Within r2SCAN, a near-interface V_As in a pseudomorphic In<sub>0.5</sub>Al<sub>0.5</sub>As/In<sub>0.5</sub>Ga<sub>0.5</sub>As(001) heterostructure (6.6 Å from interface 1 on the In<sub>0.5</sub>Ga<sub>0.5</sub>As side, at a site with 2 Ga and 2 In nearest neighbours) (remark: one site in one model; one charge is only metastable; the defect moves or rebonds away from this site; not converged with the cell's size; the same calculation in HSE06 missed its lab check) is found to have a -1/-3 CTL relative to the In<sub>0.5</sub>Ga<sub>0.5</sub>As VBM of 0.82 eV and a -2/-3 CTL relative to the In<sub>0.5</sub>Ga<sub>0.5</sub>As VBM of 0.76 eV. Within HISS, Si on Ga's site with added H near the interface of Al2O3 on cation-terminated In0.5Ga0.5As(001) (3.7 Å inside In<sub>0.5</sub>Ga<sub>0.5</sub>As from interface 1, the cation-terminated top In<sub>0.5</sub>Ga<sub>0.5</sub>As (001) surface capped by Al<sub>2</sub>O<sub>3</sub>) (remark: one site in one model; the passivant doesn't stay bonded at the defect; includes a wider rearrangement of the stack; the same calculation in HSE06 missed its lab check) is found to have a +2/0 CTL relative to the In<sub>0.5</sub>Ga<sub>0.5</sub>As VBM of 0.59 eV. Within HISS, a near-interface V_As in a pseudomorphic In<sub>0.5</sub>Ga<sub>0.5</sub>As/InP(001) heterostructure (6.6 Å from interface 1 on the In<sub>0.5</sub>Ga<sub>0.5</sub>As side, at a site with 2 Ga and 2 In nearest neighbours) (remark: one site in one model; one charge is only metastable; the same calculation in HSE06 missed its lab check) is found to have a +3/+1 CTL relative to the In<sub>0.5</sub>Ga<sub>0.5</sub>As VBM of -0.08 eV, a +2/+1 CTL relative to the In<sub>0.5</sub>Ga<sub>0.5</sub>As VBM of -0.36 eV and a +1/0 CTL relative to the In<sub>0.5</sub>Ga<sub>0.5</sub>As VBM of 0.99 eV.